Formula & Case & Theory & Remark & Electric quadrupole coupling constant C_Q of the O-17 nucleus [MHz] & η$_{Q}$ \\
\hline
a-InGaZnO$_{4}$ cooled at a rate of 3 × 10¹² K/s & O atom (bonded to 1 In, 2 Ga and 1 Zn; 2.88 Å from the defect) at an O vacancy holding one H (charge +1; as H on metal; the missing O was bonded to 1 In, 1 Ga and 2 Zn; nearest metals Zn at 1.7 Å, Zn at 1.8 Å, Ga at 2.1 Å, In at 3.0 Å and Zn at 3.2 Å) & r²SCAN & such values missed their lab check; a learned potential made the glass; includes a lasting rearrangement of the glass & -2.32 & 0.55 \\